Simulation summary

| Crystal | Space group | Method | Result |
|---|---|---|---|
| HfTaTe4 | P2/m, #10 | r2SCAN+rVV10 | exfoliation energy 22.2 meV Å⁻² |
| ordered MnSe0.5S0.5 | R-3m, #166 | r2SCAN+rVV10 | ρ_calc 5.02 g/cm³; E_hull (compound itself excluded from the hull) 28 meV atom⁻¹; atomization energy per atom 4.16 eV/atom |
| T′-neodymium cuprate | - | r2SCAN+rVV10 | E_f -2.90 eV/atom |
| Li3AlS3 | Cc, #9 | r2SCAN+rVV10 | net magnetization 0.00 μ_B/atom |